First-principles data

Q: What does GGA-PBEsol give for S at the Σ11 (332)[1-10] symmetric tilt grain boundary in fcc Cu (one solute atom per 1.20 nm²) (remark: the same calculation in r2SCAN missed its lab check)?
A: The segregation energy at the most stable site, relative to a substitutional site in bulk Cu (negative = favorable segregation) is -0.63 eV.